Compound; Symmetry; System; Method; Remark; Result
m-HfO₂; -; Ta_Hf-Sn_Hf pair, charge 0, spin 1/2, about C1 symmetry, nucleus: O with 3 Hf at 2.10 to 2.21 Å and 1 Sn at 2.36 Å, 2.36 Å from the atom with the most spin; PBEsol on HSE06 geometries; this charge is never the stable one; "isotropic ¹⁷O hyperfine coupling a -53.5 MHz; axial ¹⁷O hyperfine coupling b (A∥ = a + 2b) -6.55 MHz; quadrupole coupling eQVzz/h of ¹⁷O -1.56 MHz; net spin on the atom (in its Voronoi cell) 0.059 electrons"
monoclinic ZrO₂; P2₁/c, no. 14; V_O-Al_Zr pair, charge 0, spin 1/2, on the O site with 3 Zr at a mean 2.09 Å, about C1 symmetry, nucleus: O with 4 Zr at 2.16 to 2.28 Å, 2.23 Å from the atom with the most spin; HSE06; -; "isotropic ¹⁷O hyperfine coupling a -6.68 MHz; axial ¹⁷O hyperfine coupling b (A∥ = a + 2b) -1.40 MHz; quadrupole coupling eQVzz/h of ¹⁷O -0.55 MHz; field-gradient asymmetry η 0.78; net spin on the atom (in its Voronoi cell) 0.010 electrons; net s spin on the atom (in its PAW sphere) 0.001 electrons"